| compound | space group | theory | net magnetization [Bohr magnetons per atom] |
|---|---|---|---|
| ThCuKSe3 | Cmcm, #63 | rev-vdW-DF2 | 0.00 |